Calculated properties

At the r²SCAN level, Mg$_{2}$OsH$_{6}$ (space group Fm$\bar{3}$m, cubic) shows a density of 5.55 g/cm³, an energy above competing phases of -122 meV/atom and a cohesive energy of 3.24 eV/atom.

At the r²SCAN level, AgCuSe$_{2}$ (space group P$\bar{4}$m2, tetragonal) shows a density of 6.01 g/cm³, an energy above competing phases of 77 meV/atom, a cohesive energy of 3.03 eV/atom and a states at Fermi level of 0.65 per eV per atom.

According to r²SCAN+rVV10, SrSbBr$_{2}$F$_{5}$ (space group P$\bar{1}$, triclinic) has a density of 4.19 g/cm³, an energy above competing phases of 84 meV/atom and a cohesive energy of 3.84 eV/atom.

According to r²SCAN+rVV10, Sr$_{2}$HgAs$_{2}$ (space group Cmc2$_{1}$, orthorhombic) has a density of 6.15 g/cm³, an energy above competing phases of -35 meV/atom and a cohesive energy of 3.22 eV/atom.

According to r²SCAN, PbBiO$_{2}$Br (space group P3m1, trigonal) has a density of 8.16 g/cm³.

At the r²SCAN+rVV10 level, BaBr2 (space group Amm2) shows a density of 4.91 g/cm³, an energy above competing phases of -832 meV/atom and a cohesive energy of 4.28 eV/atom. In the lab, BaBr2 (Pnma) shows a density of 4781 kg/m³ (297 K) and a cohesive energy of 275.8 kcal/mol.

According to r²SCAN+rVV10, HgLi2SeI2 (space group Cmc21) has a density of 4.94 g/cm³, an energy above competing phases of 14 meV/atom and a cohesive energy of 2.58 eV/atom.

According to GGA-PBEsol, Sr$_{2}$(CO$_{3}$)(SeO$_{3}$) (space group Pm, monoclinic) has a density of 4.30 g/cm³.